Computed values

According to r2SCAN + SOC, holes in ZnGe2F6 (C2/c) has a Seebeck coefficient at 300 K (doping 1e+18 per cm³) of 586 μV/K, a Seebeck coefficient at 300 K (doping 1e+19 per cm³) of 389 μV/K, a Seebeck coefficient at 300 K (doping 1e+20 per cm³) of 200 μV/K and a Seebeck coefficient at 300 K (doping 1e+21 per cm³) of 55 μV/K. At the HSE06 + SOC level, conduction-band electrons in Hg2P3Cl (C2/c) shows a Seebeck coefficient at 300 K (doping 1e+18 per cm³) of -413 μV/K, a Seebeck coefficient at 300 K (doping 1e+19 per cm³) of -222 μV/K, a Seebeck coefficient at 300 K (doping 1e+20 per cm³) of -77 μV/K and a Seebeck coefficient at 300 K (doping 1e+21 per cm³) of -31 μV/K. According to HSE06 + SOC, valence-band holes in Ag2HgSiSe2S2 (C2) has a Seebeck coefficient at 300 K (doping 1e+18 per cm³) of 553 μV/K, a Seebeck coefficient at 300 K (doping 1e+19 per cm³) of 357 μV/K, a Seebeck coefficient at 300 K (doping 1e+20 per cm³) of 177 μV/K and a Seebeck coefficient at 300 K (doping 1e+21 per cm³) of 61 μV/K. According to r2SCAN + SOC, valence-band holes in SrCa3S4 (Cmmm) has a Seebeck coefficient at 300 K (doping 1e+18 per cm³) of 531 μV/K, a Seebeck coefficient at 300 K (doping 1e+19 per cm³) of 336 μV/K, a Seebeck coefficient at 300 K (doping 1e+20 per cm³) of 163 μV/K and a Seebeck coefficient at 300 K (doping 1e+21 per cm³) of 60 μV/K. At the r2SCAN + SOC level, conduction-band electrons in rhombohedral perovskite mercury titanate (R-3c) shows a Seebeck coefficient at 300 K (doping 1e+18 per cm³) of -406 μV/K, a Seebeck coefficient at 300 K (doping 1e+19 per cm³) of -216 μV/K, a Seebeck coefficient at 300 K (doping 1e+20 per cm³) of -72 μV/K and a Seebeck coefficient at 300 K (doping 1e+21 per cm³) of -51 μV/K. According to r2SCAN + SOC, holes in K2CdPb (Cmcm) (remark: The undoped crystal's own electrons and holes change the coefficient by 10 μV/K or more up to 10¹⁸ per cm³ at 300 K, up to 10²⁰ at 600 K and up to 10²⁰ at 900 K, and the second set's often at heavier doping and lower temperature too. Those values, of which some even have their sign reversed, hang on the gap, and on giving electrons and holes the same relaxation time. r2SCAN usually makes a gap too narrow. HSE06 gives these bands a gap of 0.36 eV) has a Seebeck coefficient at 300 K (doping 1e+18 per cm³) of 338 μV/K, a Seebeck coefficient at 300 K (doping 1e+19 per cm³) of 429 μV/K, a Seebeck coefficient at 300 K (doping 1e+20 per cm³) of 242 μV/K and a Seebeck coefficient at 300 K (doping 1e+21 per cm³) of 88 μV/K. At the r2SCAN + SOC level, holes in PbZrO3 (P21/c) shows a Seebeck coefficient at 300 K (doping 1e+18 per cm³) of 734 μV/K, a Seebeck coefficient at 300 K (doping 1e+19 per cm³) of 536 μV/K, a Seebeck coefficient at 300 K (doping 1e+20 per cm³) of 338 μV/K and a Seebeck coefficient at 300 K (doping 1e+21 per cm³) of 148 μV/K. At the r2SCAN + SOC level, holes in Sm3AuO6 (P-1) shows a Seebeck coefficient at 300 K (doping 1e+18 per cm³) of 633 μV/K, a Seebeck coefficient at 300 K (doping 1e+19 per cm³) of 436 μV/K, a Seebeck coefficient at 300 K (doping 1e+20 per cm³) of 250 μV/K and a Seebeck coefficient at 300 K (doping 1e+21 per cm³) of 100 μV/K. At the r2SCAN + SOC level, conduction-band electrons in monoclinic germanium monoarsenide (C2/m) (remark: The undoped crystal's own electrons and holes change the coefficient by 10 μV/K or more up to 10¹⁹ per cm³ at 900 K, and the second set's often at heavier doping and lower temperature too. Those values hang on the gap, and on giving electrons and holes the same relaxation time. r2SCAN usually makes a gap too narrow. HSE06 gives these bands a gap of 0.93 eV) shows a Seebeck coefficient at 300 K (doping 1e+18 per cm³) of -335 μV/K, a Seebeck coefficient at 300 K (doping 1e+19 per cm³) of -214 μV/K, a Seebeck coefficient at 300 K (doping 1e+20 per cm³) of -142 μV/K and a Seebeck coefficient at 300 K (doping 1e+21 per cm³) of -51 μV/K. According to r2SCAN + SOC, conduction-band electrons in Ca2ZnPN (P21/m) (remark: The undoped crystal's own electrons and holes change the coefficient by 10 μV/K or more up to 10¹⁸ per cm³ at 900 K, and the second set's often at heavier doping and lower temperature too. Those values hang on the gap, and on giving electrons and holes the same relaxation time. r2SCAN usually makes a gap too narrow. HSE06 gives these bands a gap of 1.69 eV) has a Seebeck coefficient at 300 K (doping 1e+18 per cm³) of -620 μV/K, a Seebeck coefficient at 300 K (doping 1e+19 per cm³) of -422 μV/K, a Seebeck coefficient at 300 K (doping 1e+20 per cm³) of -231 μV/K and a Seebeck coefficient at 300 K (doping 1e+21 per cm³) of -81 μV/K. At the r2SCAN + SOC level, valence-band holes in SrBiF7 (P21/m) (remark: The holes are so heavy that they may hop rather than move in bands, which the calculation assumes) shows a Seebeck coefficient at 300 K (doping 1e+18 per cm³) of 703 μV/K, a Seebeck coefficient at 300 K (doping 1e+19 per cm³) of 505 μV/K, a Seebeck coefficient at 300 K (doping 1e+20 per cm³) of 310 μV/K and a Seebeck coefficient at 300 K (doping 1e+21 per cm³) of 139 μV/K. According to HSE06 + SOC, valence-band holes in AgCuCdSiSe4 (I-4) has a Seebeck coefficient at 300 K (doping 1e+18 per cm³) of 492 μV/K, a Seebeck coefficient at 300 K (doping 1e+19 per cm³) of 306 μV/K, a Seebeck coefficient at 300 K (doping 1e+20 per cm³) of 159 μV/K and a Seebeck coefficient at 300 K (doping 1e+21 per cm³) of 80 μV/K.